Simulation summary

With PBEsol, we obtain for Li2MgI4 (C2/m) a bulk modulus of 15 GPa. Calculations on K2BaCd2O4 (C2/m) with MS1 yield a theoretical band gap of 1.82 eV. With MS-B86bl, we obtain for RuCoNiAl3 (P4mm) a density of states within about 0.2 eV of the Fermi level of 0.346 states/eV per atom. With PET-MAD-S 1.6 (machine-learned potential), we obtain for Li<sub>3</sub>BiSe<sub>3</sub>S (No. 8) a formation energy of -0.83 eV per atom. Calculations on CdCN2 (I-42d) with HSE06 yield a theoretical smallest direct gap of 4.106 eV and a hole mass (harmonic mean over directions) of 1.621 m_e. With PBEsol, we obtain for Sr<sub>2</sub>GeO<sub>4</sub> (No. 11) (remark: without LO-TO splitting) a highest zone-center phonon frequency of 726 cm⁻¹. Calculations on ordered GaP<sub>0.8</sub>Sb<sub>0.2</sub> (No. 119) with WC yield a theoretical smallest direct gap of 0.635 eV. Calculations on V2Cr2Mo (Amm2) with MACE-MPA-0 (machine-learned potential) yield a bulk modulus of 262 GPa.